Compound & Space group & Theory & Result \\
\hline
Fe9 La1 V2 & R-3m, No. 166 & r2SCAN with spin–orbit coupling & μ_orb of La (spins ∥ a) -0.011 Bohr magnetons \\
VAu5 & Cmmm & r2SCAN with spin–orbit coupling & orbital magnetic moment of vanadium with spins along [1 −0.52 0] 0.016 Bohr magnetons; m_orb(V) for M ∥ c 0.044 Bohr magnetons \\
Fe1 La2 N1 Zn1 & P4/mmm, No. 123 & r2SCAN with spin–orbit coupling & μ_orb of Fe (spins ∥ a) 0.036 Bohr magnetons \\
Ti1 V1 & P4/nmm, No. 129 & r2SCAN with spin–orbit coupling & m_orb(Ti) for M ∥ c -0.010 Bohr magnetons \\
Mn1 Se3 Zr1 & C2/m, No. 12 & r2SCAN with spin–orbit coupling & orbital magnetic moment of manganese with spins along [−0.89 −0.22 1] 0.015 Bohr magnetons; orbital magnetic moment of manganese with spins along [0.02 1 0.56] 0.013 Bohr magnetons \\
Ni1 Pd2 Pt5 & I4/mmm, No. 139 & r2SCAN with spin–orbit coupling & orbital magnetic moment of nickel with spins along [0 1 −0.34] 0.013 Bohr magnetons; orbital magnetic moment of palladium with spins along [0 1 −0.34] 0.004 Bohr magnetons; orbital magnetic moment of nickel with spins along [0 1 0.18] 0.013 Bohr magnetons; orbital magnetic moment of palladium with spins along [0 1 0.18] 0.001 Bohr magnetons \\
Co2 Fe1 Ga1 N1 & P4/mmm, No. 123 & r2SCAN with spin–orbit coupling & m_orb(Fe) for M ∥ c 0.053 Bohr magnetons; m_orb(Co) for M ∥ c 0.000 Bohr magnetons; μ_orb of Fe (spins ∥ a) 0.019 Bohr magnetons \\
Mn1 Ru1 V4 & P4/mmm, No. 123 & r2SCAN with spin–orbit coupling & m_orb(Mn) for M ∥ c 0.011 Bohr magnetons; μ_orb of Mn (spins ∥ a) 0.009 Bohr magnetons \\
Au1 Hf2 Mn1 & P4/mmm, No. 123 & r2SCAN with spin–orbit coupling & m_orb(Hf) for M ∥ c -0.057 Bohr magnetons; μ_orb of Hf (spins ∥ a) -0.047 Bohr magnetons \\
Cr1 In1 Mn2 N1 & P4/mmm, No. 123 & r2SCAN with spin–orbit coupling & m_orb(Cr) for M ∥ c -0.014 Bohr magnetons; m_orb(Mn) for M ∥ c 0.009 Bohr magnetons; μ_orb of Cr (spins ∥ a) -0.019 Bohr magnetons; μ_orb of Mn (spins ∥ a) 0.012 Bohr magnetons \\
MnCoPt6 & P4/mmm & r2SCAN with spin–orbit coupling & m_orb(Mn) for M ∥ c 0.030 Bohr magnetons; m_orb(Co) for M ∥ c 0.042 Bohr magnetons; μ_orb of Mn (spins ∥ a) 0.037 Bohr magnetons; μ_orb of Co (spins ∥ a) 0.032 Bohr magnetons \\
Co1 Fe1 Ir1 V1 & Pmmm, No. 47 & r2SCAN with spin–orbit coupling & orbital moment μ_L of V for b-axis magnetisation -0.022 Bohr magnetons; orbital moment μ_L of Fe for b-axis magnetisation 0.081 Bohr magnetons; orbital moment μ_L of Ir for b-axis magnetisation 0.044 Bohr magnetons; μ_orb of V (spins ∥ a) -0.018 Bohr magnetons; μ_orb of Fe (spins ∥ a) 0.064 Bohr magnetons \\
Co1 Sc1 Sn1 & P-62m, No. 189 & r2SCAN with spin–orbit coupling & orbital moment μ_L of Sc for b-axis magnetisation -0.006 Bohr magnetons \\
LaMnCoC2 & I-4m2 & r2SCAN with spin–orbit coupling & m_orb(Mn) for M ∥ c 0.004 Bohr magnetons; μ_orb of Mn (spins ∥ a) 0.023 Bohr magnetons \\
Fe2 Pd6 Ti1 & Fmmm, No. 69 & r2SCAN with spin–orbit coupling & orbital moment μ_L of Fe for b-axis magnetisation 0.058 Bohr magnetons; m_orb(Fe) for M ∥ c 0.047 Bohr magnetons \\
Co2 Ni2 Pt5 & C2/m, No. 12 & r2SCAN with spin–orbit coupling & Co orbital moment for magnetization along [2 0 −3] 0.068 Bohr magnetons; Ni orbital moment for magnetization along [2 0 −3] 0.009 Bohr magnetons; orbital magnetic moment of cobalt with spins along [1 0 0.87] 0.056 Bohr magnetons; orbital magnetic moment of nickel with spins along [1 0 0.87] 0.024 Bohr magnetons \\